Compound; Symmetry; System; Functional; Remark; rms displacement u_rms of atoms from their lattice sites [Å]; Largest principal strain against the perfect crystal at equal volume (in any cell, uncertain by up to 2 points) [%]
titanium; P63/mmc; randomly distributed substitutional Al on Ti sites, 6.2 per 100 lattice sites; PBEsol; -; 0.05; 0.4
TaN; Fm-3m; randomly placed N vacancies, 5.8 per 100 lattice sites, or 12% of the N sites; PBEsol; "the perfect host distorts too; part may come from the host's own distortion"; 0.13; 1.3
titanium disilicide; Fddd; anti-site disordering, long-range order parameter 0.74, where 1 is ordered and 0 random; PBEsol; -; 0.29; 3.0
hafnium nitride; Fm-3m; Hf lattice sites left vacant at random, 2.9 per 100 lattice sites, or 6% of the Hf sites; PBEsol; -; 0.06; 0.2